| formula | space group | system | theory | remark | result |
|---|---|---|---|---|---|
| C8H4N2 | P2_1/c, No. 14 | external pressure of 3 GPa | rVV10 | - | hole effective mass mh* harmonically averaged over directions 1.212 mₑ |
| Ba2ScMoO6 | Fm-3m | - | DFT (PBEsol) | - | ΔHf -2.99 eV atom⁻¹ |
| C5H13N3O3 | P-1, No. 2 | ε_biax = +1% in the (001) plane | r2SCAN+D3(BJ) | - | distance from carbon to the furthest atom in its first coordination sphere 1.317 Å; strain component in the direction normal to (001) -0.415 % |
| calcium magnesium lithium phosphide (Ca3Mg2Li2P4) | P-3m1, No. 164 | - | PBE0 | - | computed direct gap Eg,dir 3.508 eV; median optical transition energy 5.784 eV |
| Gd2ScO2 | I4/mmm | - | MVS | - | net magnetic moment μ 3.27 μ_B/atom |
| cesium potassium silver antimonide (Cs3K2AgSb2) | R-3m, No. 166 | (10-10) biaxial strain, ε∥ = -3.6%, ε⊥ = 0 | GW (G0W0 from r2SCAN) | - | computed energy gap 2.24 eV |
| WMoRu5Ag | Amm2 | - | PET-MAD-S 1.6 (machine-learned potential) | - | bulk modulus K 249 GPa |
| Cu2HgSnS2Te2 | C2 | - | r2SCAN meta-GGA | - | electronic DOS in a window of about ±0.2 eV centered on the Fermi energy 0.034 states/eV per atom |
| CS14 | R-3m, No. 166 | external pressure of 2 GPa | r2SCAN+rVV10 | - | computed direct gap Eg,dir 2.576 eV |
| intermetallic TaCoIrAl5 | Pmm2, No. 25 | - | r2SCAN meta-GGA | - | volume 14.2 Å^3/atom |
| Y3In3Si | Imm2 | on the lattice of La3In3Si | DFT (PBEsol) | doubtful: the average over energy may be far from the value at the Fermi level itself, and can even change the other way | electronic DOS in a window of about ±0.2 eV centered on the Fermi energy 0.802 states/eV per atom |
| TaAu3 | P-6m2 | - | RPA@r2SCAN | doubtful: it includes the strain energy of another functional's geometry | ΔHf -0.01 eV atom⁻¹ |
| Ga2Se2Te | I41md | +0.5% biaxial strain in the (100) plane | DD-PBE0 | - | computed direct gap Eg,dir 2.575 eV |
| Na4SrCS | P-6m2, No. 187 | - | PET-MAD-S 1.6 (machine-learned potential) | - | volume 23.3 Å^3/atom |
| Al7P4Sb3 | R3m, No. 160 | - | TPSS | doubtful: the gap is so narrow that the bands may be inverted | hole effective mass mh* harmonically averaged over directions 0.305 mₑ |
| intermetallic Sc6Zn6SnPb2 | C2/m, No. 12 | external pressure of 9 GPa | r2SCAN meta-GGA | - | unit-cell edge length a 7.662 Å; lattice parameter b 13.30 Å; c 5.276 Å; mass per unit volume 7.400 g/cc; mean NN distance 2.624 Å; d_min(Zn–first shell) 2.416 Å |